{"compound": "ZnBe2(BO3)2", "space_group": "P-1", "method": "r2SCAN+rVV10", "remark": "without LO-TO splitting", "highest-frequency Γ mode without LO–TO splitting [cm⁻¹]": 1316}
{"compound": "Re2O5(SO4)2", "space_group": "Pbcm", "method": "r2SCAN+rVV10", "remark": "without LO-TO splitting", "highest-frequency Γ mode without LO–TO splitting [cm⁻¹]": 1417}